Calculated properties

Calculations on orthorhombic Ni2O(PO4) (Pnma) with r2SCAN+U yield a total magnetic moment per atom of 0.38 Bohr magnetons per atom.
Calculations on hexagonal CaAgP (P-62m) with r²SCAN yield a DOS at EF of 0.002 per eV per atom.